Q: What does RPA@PBEsol give for CrNb$_3$C$_4$ (Pm$\bar{3}$m, #221) (remark: doubtful: it includes the strain energy of another functional's geometry)?
A: The energy of mixing from NbC and CrC in the Fm-3m structure is 48.07 meV/atom.